DFT results

Al6Fe5Ir [Cmmm] / DFT-r2SCAN / largest magnetic moment from the spin density integrated over an atomic sphere: 2.29 μB
Sr3Ni4Ga4 [I-43m] / DFT-r2SCAN / ratio of absorption cross-section to particle volume for a small sphere suspended in water at wavelengths of 400 to 700 nm: 23 μm²/μm³ / ratio of absorption cross-section to particle volume for a small sphere suspended in water at wavelengths of 700 to 1350 nm: 7.6 μm²/μm³
Hf2InNb [P4/mmm] / DFT-r2SCAN / B_0: 115 GPa
Cl6K2PbV [P-1] / r2SCAN+U+rVV10 shifted to the HSE06 gap / refractive index at 589 nm in a direction 33° from the a axis: 1.84 / refractive index along the b axis at 589 nm: 1.85 / refractive index (589 nm, nearly ⊥ ab plane): 1.87
double perovskite Ca2NiO6Os / r2SCAN+U / density of electronic states at ε_F: 0.24 per eV per atom
Bi2Cs2EuSr [P-4m2] / DFT-HSE06 / theoretical electronic band gap: 1.4 eV
Br7FeRe [Pc] / r2SCAN+U+rVV10 / site-projected magnetic moment of Fe: 3.85 μB / site-projected magnetic moment of Re: -1.76 μB
FeNiPtV [I-4m2] / DFT-r2SCAN / shear modulus μ: 93.3 GPa / modulus of elasticity: 241 GPa / Poisson's coefficient ν: 0.29 / crystal density: 11.7 g cm⁻³ / bulk modulus: 196 GPa / universal elastic anisotropy (A_U): 0.89